anatase titanium dioxide, Co(Ti) center, charge -1, spin 2, about Cs symmetry, nucleus: Ti with 6 O at 1.87 to 2.00 Å, 3.78 Å from the atom with the most spin by PBEsol on HSE06 geometries (remark: hardly checked against measurements for such a metal) => isotropic ⁴⁷Ti hyperfine coupling a -0.93 MHz, axial ⁴⁷Ti hyperfine coupling b (A∥ = a + 2b) -0.30 MHz